{"compound": "Zr2GeSi3", "space_group": "C2", "method": "PET-OMat-S (machine-learned potential)", "cell volume per atom [Å^3/atom]": 17.2}